| Crystal | System | Method | Result |
|---|---|---|---|
| transition state of the gas-phase ligand exchange Rh(acac)(cod) + BH3 → RhH(cod) + BH2OC(CH3)(CHC(CH3)(O)) | singlet path, step 2 of 2; acac: acetylacetonate, cod: 1,5-cyclooctadiene | ωB97X-D3(BJ) | B-O distance (bond that the reaction forms) 1.48 Å; B-O Mayer bond order (bond that the reaction forms) 0.85 |
| second transition state in the aqueous cleavage of the B-O bond of B(OH)2-OSi(OH)3 (a cluster model of borosilicate glass) by H3PO4 | 3 further explicit waters, etchant at 1 mol/L, associative path; at this point: B-O breaks and H transfer | B3LYP-D4/C-PCM | B-O distance (bond to the leaving group) 1.576 Å; magnitude of the imaginary frequency 852 cm-1 |
| first intermediate in the aqueous cleavage of the B-O bond of B(OH)2-OSi(OH)3 (a cluster model of borosilicate glass) by H2PO4⁻ | 3 further explicit waters, etchant at 1 mol/L, associative path; at this point: adduct | B3LYP-D4/C-PCM | B-O distance (bond to the leaving group) 1.459 Å |
| first transition state in the aqueous cleavage of the B-O bond of B(OH)F-OSi(OH)3 (a cluster model of borosilicate glass) by HF with H3O⁺ | 3 further explicit waters, etchant at 1 mol/L, its parts already together, associative path; at this point: B-F forms and H transfer | B3LYP-D4/C-PCM | B-O distance (bond to the leaving group) 1.368 Å; magnitude of the imaginary frequency 290 cm-1; B-F distance (forming bond) 1.999 Å; angle between the forming bond and the bond to the leaving group 100 degrees |